Ge (Fd-3m), Frank partial of vacancy type, Burgers vector 1/3⟨111⟩, line along ⟨110⟩, fault plane (111), core structure: 5/7 ring, with every atom fourfold, dipole array with cores 17 Å apart by r2SCAN (remark: not checked against measurements; the cell has little or no gap, so it may not be converged) → shortest Ge-Ge bond (at the core) 2.36 Å, longest Ge-Ge bond (at the core) 2.69 Å